Computed values

a-SiO$_{2}$ with an OH site density of 4.1 sites/nm², tricarbonyl(1,3-cyclohexadiene)ruthenium adsorbed on a full inhibitor layer of (dimethylamino)trimethylsilane (bound by SiMe3(NMe2) + H* → SiC3H9* + C2H7N; 2.8 per nm²), less one molecule per cell,, 1.45 nm² cell / r2SCAN+rVV10 (remark: one patch of a glass that a learned potential made; the slab has a lower form) / d(H_ads–O_surf), shortest 2.35 Å / vertical position of the precursor's Ru atom relative to the topmost non-hydrogen atom of the unperturbed layer, positive above 0.6 Å / net Bader charge of the adsorbed molecule -0.01 e
gaseous TiCp(NH2)3, name: triamido(cyclopentadienyl)titanium / ωB97M-V//ωB97X-D3(BJ) / contribution of titanium 3d atomic orbitals to the molecular orbital holding the excess electron in the relaxed anion 86 % / contribution of hydrogen 1s atomic orbitals to the molecular orbital holding the excess electron in the relaxed anion 5 % / proportion of the additional electron's orbital in the relaxed negative ion not described by the free atoms' occupied shells 5 % / r.m.s. radius of the attached electron's orbital in the geometry-optimised anion 1.2 Å